Calculated properties

Compound	Case	Theory	Remark	TS imaginary frequency (lower bound) [cm⁻¹]
AlN(101̄0) (clean surface)	etch step CCl4(g) → CCl3 (on 2 Al) + Cl (on 1 Al), where the CCl3 is held only through its Cl, with no bond from its C to the surface (CCl4 breaking its C-Cl bond), 0.93 nm² cell	r2SCAN+rVV10	so low a frequency is only rough	160
hydroxylated α-cristobalite SiO₂(101) (single silanols, 4.9 OH/nm²)	reaction Sn-O-H* + SiH(NMe2)3 → Sn-O-SiH(NMe2)2* + HNMe2 (next cycle's ligand exchange; following O-H* + SnCl4 → O-SnCl3* + HCl and then O-SnCl3* + H2O → O-SnCl2(OH)* + HCl and then O-SnCl2(OH)* + H2O → O-SnCl(OH)2* + HCl and then O-SnCl(OH)2* + H2O → O-Sn(OH)3* + HCl; the grafted Sn is bonded to one O and one OH of the surface), 1.63 nm² cell	r2SCAN+rVV10	the starting surface has a lower form; so low a frequency is only rough	105